First-principles data

compound & space group & case & functional & surface energy [J/m²] \\
\hline
BiInS$_{2}$ & No. 166 & (10$\bar{1}$7) face & DFT-r2SCAN & 0.2 \\
Nb$_{3}$Te$_{4}$ & No. 176 & (12$\bar{3}$0) face & DFT-r2SCAN & 0.6 \\